## BaPdP [I41md], (100) surface, 8.7 Å film
r²SCAN+SOC results
work function Φ: 2.66 eV